Compound  Case  Theory  Remark  Result
the gas-phase reaction SiH2I2 → SiH2I + I  -  r²SCAN+rVV10//PBE0-D3(BJ)  not checked against measurements  enthalpy change for the reaction at 298 K 286.8 kJ/mol
gas-phase reaction Pt(thd)2 → Pt(thd) + thd  thd: 2,2,6,6-tetramethyl-3,5-heptanedionato  ωB97M-V//PBE0-D3(BJ)  not checked against measurements  enthalpy of bond dissociation at 298 K 470.2 kJ/mol; ΔG (298 K, 1 bar) 389 kJ/mol; ΔG (500 K, 1 bar) 333 kJ/mol; ΔG (700 K, 1 bar) 276 kJ/mol